Computed values

formula & space group & case & functional & remark & result \\
\hline
monoclinic HfO2 & - & S_O-Sc_Hf complex, charge -1, on the O site with 3 Hf at 2.04 to 2.14 Å & DFT-r2SCAN & - & Bader effective charge of an individual O atom at a distance of 3.2 Å from the defect center -1.34 e; Bader effective charge of an individual Hf atom at a distance of 3.3 Å from the defect center 2.54 e; mean Bader charge per atom for 2 O atoms lying 3.4 Å from the defect center -1.35 e; Bader effective charge of an individual O atom at a distance of 3.5 Å from the defect center -1.35 e; Bader effective charge of an individual O atom at a distance of 3.8 Å from the defect center -1.30 e; Bader effective charge of an individual O atom at a distance of 3.9 Å from the defect center -1.29 e \\
c-In2O3 & - & Mo_In-Zn_In complex, charge +2, on the In site with 6 O at 2.13 to 2.23 Å & DFT-r2SCAN & - & Bader effective charge of an individual O atom at a distance of 1.4 Å from the defect center -1.07 e; Bader effective charge of an individual O atom at a distance of 1.6 Å from the defect center -1.19 e; Bader effective charge of an individual O atom at a distance of 2.5 Å from the defect center -1.14 e; Bader effective charge of an individual O atom at a distance of 2.6 Å from the defect center -1.26 e; Bader effective charge of an individual O atom at a distance of 2.7 Å from the defect center -1.26 e; Bader effective charge of an individual O atom at a distance of 2.9 Å from the defect center -1.27 e \\
clean Mo(110) & - & O atom (bonded to C and Hf, and to Mo of the surface) of intact adsorbed Hf(MeCp)2Me(OMe), coverage 0.65 per nm² & r2SCAN on r2SCAN+rVV10 geometries & partly dissociated, with a bond stretched by over 18%; at best metastable, as a reacted form is lower & ground-state q_Bader(O) -1.23 e; Bader atomic charge q(O) in the core-hole final state, hole charge counted -0.76 e; screening electrons gained by the adsorbate with the core hole (Bader count, which overstates charge transfer) 0.60 \\
alpha-Al2O3 & R-3c & C on Al's site next to Y on Al's site, charge +1 & DFT-r2SCAN & - & Bader effective charge of an individual O atom at a distance of 1.1 Å from the defect center -1.36 e; Bader effective charge of an individual O atom at a distance of 1.8 Å from the defect center -1.54 e; Bader effective charge of an individual O atom at a distance of 2.0 Å from the defect center -1.38 e; Bader effective charge of an individual O atom at a distance of 2.3 Å from the defect center -1.63 e; Bader effective charge of an individual O atom at a distance of 2.5 Å from the defect center -1.64 e; Bader effective charge of an individual O atom at a distance of 2.7 Å from the defect center -1.38 e \\
clean bixbyite Y2O3(111) surface & - & surface O atom (bonded to 3 Y, and to Mo of the adsorbate; 0.4 Å above the adsorbate-free surface's top heavy atom) beside reacted MoF6 (split into F5Mo (on O and Y) and F (on Y)), coverage 0.52 per nm² & r2SCAN on r2SCAN+rVV10 geometries & other products may be lower; less sure, as electrons probably drifted into a level that the hole pulls down & Bader atomic charge q(O) in the core-hole final state, hole charge counted -0.72 e \\
AlN (10-10) face with all top aluminum sites singly occupied by OH and all top nitrogen sites singly occupied by hydrogen & - & surface O atom (bonded to H and Al, and to In of the adsorbate; accepting an H bond from N, donating an H bond to O; level with the adsorbate-free surface's top heavy atom) beside intact adsorbed InMe3, coverage 1.08 per nm² & r2SCAN on r2SCAN+rVV10 geometries & the surface is metastable, as it has a lower form & ground-state q_Bader(O) -1.48 e; Bader atomic charge q(O) in the core-hole final state, hole charge counted -0.91 e \\
hydroxylated hexagonal La2O3(0001), with 10.0 OH per nm² & - & surface O atom (bonded to H and 2 La; accepting an H bond from O; 0.2 Å above the adsorbate-free surface's top heavy atom) beside intact adsorbed HCOOH, coverage 0.83 per nm² & r2SCAN on r2SCAN+rVV10 geometries & one of several forms of this termination; the surface is metastable, as it has a lower form; at best metastable, as a reacted form is lower; a bond of the surface opens & ground-state q_Bader(O) -1.35 e \\
monoclinic ZrO2 & P2_1/c, no. 14 & Te_O, charge +2, on the O site with 3 Zr at 2.05 to 2.16 Å & DFT-r2SCAN & - & Bader effective charge of an individual O atom at a distance of 2.4 Å from the defect center -1.28 e; mean Bader charge per atom for 2 Zr atoms lying 2.5 Å from the defect center 2.49 e; Bader effective charge of an individual O atom at a distance of 2.5 Å from the defect center -1.27 e; Bader effective charge of an individual Zr atom at a distance of 2.6 Å from the defect center 2.60 e; Bader effective charge of an individual O atom at a distance of 2.7 Å from the defect center -1.37 e; mean Bader charge per atom for 2 O atoms lying 2.8 Å from the defect center -1.31 e \\
monoclinic HfO2(010) between molybdenum(110) electrodes & - & O atom (bonded to 1 Al at 1.93 Å, 2 Hf at 2.10 to 2.16 Å and 1 Mo at 2.33 Å; bonded to the added Al; 1.6 Å into the monoclinic HfO2(010) from the electrode's outer plane) at Al on Mo's site (in the electrode's outer plane) in a stack & DFT-r2SCAN & one small model of the interface & q_Bader(O) in the ground state -1.52 e; electron gain Δn at the core-hole site (bands within ~1 eV of EF) -0.01 \\
HfZrO4 & Pc & La on Hf's site next to Ta on Hf's site, polar orthorhombic phase, Hf and Zr in alternate (001) planes, charge -2 & DFT-r2SCAN & the ground state's spin is unsure & Bader effective charge of an individual O atom at a distance of 4.1 Å from the defect center -1.33 e; Bader effective charge of an individual Zr atom at a distance of 4.7 Å from the defect center 2.65 e \\
amorphous SiO2 with 4.1 OH per nm² & - & surface O atom (bonded to Si, and to Al of the adsorbate; 0.6 Å below the adsorbate-free surface's top heavy atom; one of 2 alike) beside the adsorbed product of the step O-H* + O-AlBr2* → (O)2AlBr* + HBr (earlier: AlBr3 monomer binds at O-H and loses Br as HBr), coverage 0.69 per nm² & r2SCAN on r2SCAN+rVV10 geometries & one small patch, and a learned potential made the glass; the surface is metastable, as it has a lower form; the product may have lower forms & ground-state q_Bader(O) -1.61 e; Bader atomic charge q(O) in the core-hole final state, hole charge counted -0.89 e; spread of the O 1s initial-state shifts across like atoms (highest minus lowest) 0.19 eV \\
hafnon (HfSiO4) & - & Bi_Hf, charge +1 & DFT-r2SCAN & - & mean Bader charge per atom for 4 O atoms lying 2.1 Å from the defect center -1.38 e; mean Bader charge per atom for 4 O atoms lying 2.3 Å from the defect center -1.42 e; mean Bader charge per atom for 2 Si atoms lying 3.0 Å from the defect center 3.19 e; mean Bader charge per atom for 4 Si atoms lying 3.6 Å from the defect center 3.19 e; Bader effective charge of an individual Hf atom at a distance of 3.7 Å from the defect center 2.74 e \\
distorted cubic TaN(100) without adsorbates & - & O atom (bonded to N, and to Ta of the surface) of intact adsorbed NO, coverage 0.65 per nm² & r2SCAN on r2SCAN+rVV10 geometries & the thin slab distorts; the surface is metastable, as it has a lower form; a bond of the surface opens & ground-state q_Bader(O) -0.75 e; Bader atomic charge q(O) in the core-hole final state, hole charge counted -0.50 e; screening electrons gained by the adsorbate with the core hole (Bader count, which overstates charge transfer) 0.72 \\
hydroxylated anatase TiO2(001) surface (4.7 terminal OH/nm²) & - & O atom (bonded to C and Hf, and to Ti of the surface; one of 3 alike) of intact adsorbed Hf(OMe)4, coverage 0.78 per nm² & r2SCAN on r2SCAN+rVV10 geometries & the real surface's full reconstruction is left out & ground-state q_Bader(O) -1.22 e; Bader atomic charge q(O) in the core-hole final state, hole charge counted -0.73 e; screening electrons gained by the adsorbate with the core hole (Bader count, which overstates charge transfer) 0.25; spread of the O 1s initial-state shifts across like atoms (highest minus lowest) 0.33 eV \\
β-Si3N4(0001) with 6.0 Si-H and 6.0 NH per nm² & - & O atom (in HO2; bonded to H and O; donating an H bond to N) of reacted O2 (turned into HO2 (with H from the slab, on Si)), coverage 0.67 per nm² & r2SCAN on r2SCAN+rVV10 geometries & other products may be lower; less sure, as electrons probably drifted into a level that the hole pulls down & Bader atomic charge q(O) in the core-hole final state, hole charge counted -0.42 e; screening electrons gained by the adsorbate with the core hole (Bader count, which overstates charge transfer) 0.42 \\
rocksalt MgO & - & B_Mg-V_Mg complex, charge -1 & DFT-r2SCAN & - & mean Bader charge per atom for 2 O atoms lying 1.3 Å from the defect center -1.65 e; Bader effective charge of an individual O atom at a distance of 2.0 Å from the defect center -1.67 e; mean Bader charge per atom for 2 Mg atoms lying 2.6 Å from the defect center 1.66 e; mean Bader charge per atom for 2 O atoms lying 2.7 Å from the defect center -1.64 e; Bader effective charge of an individual O atom at a distance of 2.9 Å from the defect center -1.64 e; mean Bader charge per atom for 2 O atoms lying 3.3 Å from the defect center -1.64 e \\
β-Ga2O3 & C2/m, no. 12 & Si_Ga-Zn_Ga complex, charge 0, on the Ga site with 4 O at 1.84 to 1.87 Å, atom: O with 1 Si at 1.62 Å, 1 Ga at 1.97 Å and 1 Zn at 1.99 Å, 1.6 Å from the defect & DFT-r2SCAN & - & O Bader charge q (ground state) -1.49 e; change in O Bader charge relative to the perfect crystal -0.19 e \\
hydroxylated wurtzite ZnO(0001) (5.6 bridging OH/nm²) & - & O atom (in C2H5OZn; bonded to C and Zn, and to Zn of the surface) of the adsorbed product of the step O-ZnEt* + H2O2 → O-Zn(OEt)* + H2O (earlier: ZnEt2 binds at O-H and loses Et as C2H6), coverage 0.92 per nm² & r2SCAN on r2SCAN+rVV10 geometries & the slab has an unscreened polarization field; the product may have lower forms & ground-state q_Bader(O) -1.21 e; Bader atomic charge q(O) in the core-hole final state, hole charge counted -0.73 e; screening electrons gained by the adsorbate with the core hole (Bader count, which overstates charge transfer) 0.29 \\
clean Cu(111) & - & O atom (bonded to P, and to Cu of the surface) of intact adsorbed BuPO3H2, coverage 0.67 per nm² & r2SCAN on r2SCAN+rVV10 geometries & - & ground-state q_Bader(O) -1.47 e; Bader atomic charge q(O) in the core-hole final state, hole charge counted -0.87 e; screening electrons gained by the adsorbate with the core hole (Bader count, which overstates charge transfer) 0.31 \\
rhombohedral LaAlO3 & R-3c, no. 167 & Mg_Al-Sr_La complex, charge 0, atom: O with 1 O at 1.54 Å, 1 Al at 1.89 Å, 1 Mg at 2.19 Å, 3 La at 2.57 to 3.06 Å and 1 Sr at 2.85 Å, 2.2 Å from the defect & DFT-r2SCAN & - & O Bader charge q (ground state) -0.85 e; change in O Bader charge relative to the perfect crystal 0.70 e \\
a-Al2O3 between two TiN(001) contacts & - & O atom (bonded to 3 Al at 1.73 to 1.82 Å; 2.6 Å from the defect's centre; 3.7 Å into the amorphous Al2O3 from the electrode's outer plane) at N on O's site (2.1 Å into the amorphous Al2O3 from the electrode's outer plane) in a stack & DFT-r2SCAN & one small model of the interface; the stack has a lower, rebuilt form & q_Bader(O) in the ground state -1.73 e; electron gain Δn at the core-hole site (bands within ~1 eV of EF) 0.00 \\
bixbyite Sc2O3 & - & Zr_Sc-Zr_Sc complex, charge 0, on the Sc site with 6 O at 2.08 to 2.16 Å & DFT-r2SCAN & - & Bader effective charge of an individual O atom at a distance of 3.1 Å from the defect center -1.39 e; Bader effective charge of an individual O atom at a distance of 3.5 Å from the defect center -1.39 e; Bader effective charge of an individual Sc atom at a distance of 3.7 Å from the defect center 2.07 e; Bader effective charge of an individual O atom at a distance of 3.8 Å from the defect center -1.38 e; Bader effective charge of an individual O atom at a distance of 4.0 Å from the defect center -1.38 e; Bader effective charge of an individual Sc atom at a distance of 4.5 Å from the defect center 2.07 e \\
rutile GeO2 & P4_2/mnm, no. 136 & F_O-Sb_Ge complex, charge 0 & DFT-r2SCAN & - & Bader effective charge of an individual O atom at a distance of 2.2 Å from the defect center -1.30 e; Bader effective charge of an individual Ge atom at a distance of 2.3 Å from the defect center 2.61 e; mean Bader charge per atom for 2 O atoms lying 2.4 Å from the defect center -1.30 e; Bader effective charge of an individual Ge atom at a distance of 2.6 Å from the defect center 2.59 e; mean Bader charge per atom for 3 O atoms lying 2.7 Å from the defect center -1.30 e; mean Bader charge per atom for 2 O atoms lying 2.8 Å from the defect center -1.29 e \\